Computed values

[DFT (r2SCAN)] amorphous gallium zinc oxide with an atomic Ga:Zn ratio of 1:2, Zn atom (bonded to 4 O; 3.20 Å from the defect) at an O vacancy (charge +2; the missing O was bonded to 2 Ga and 2 Zn; nearest metals Zn at 2.1 Å, Ga at 2.5 Å, Ga at 2.6 Å, Ga at 2.6 Å and Zn at 2.7 Å) (remark: not checked against measurements; a learned potential made the glass; without the cell's charged background, about 0.2 eV higher per unit of positive charge; with the core hole its sign may differ): initial-state Zn 1s core-level binding energy shift relative to the Zn average in the defect-free film = -0.53 eV, initial-state ΔBE(Zn 1s) vs. the same atom without the defect = -0.43 eV
[DFT (r2SCAN)] amorphous gallium zinc oxide with an atomic Ga:Zn ratio of 1:5, Zn atom (bonded to 4 O; 3.38 Å from the defect) at interstitial H (charge -1; as a hydroxyl; nearest metals Zn at 2.3 Å, Zn at 2.5 Å, Zn at 2.8 Å, Zn at 3.0 Å and Zn at 3.4 Å) (remark: not checked against measurements; a learned potential made the glass; metals trap two of the electrons, and in HSE06 such forms are almost never as stable as charge +1; includes a lasting rearrangement of the glass; without the cell's charged background, about 0.2 eV higher per unit of positive charge; with the core hole its sign may differ): initial-state Zn 1s core-level binding energy shift relative to the Zn average in the defect-free film = 0.04 eV, initial-state ΔBE(Zn 1s) vs. the same atom without the defect = 0.08 eV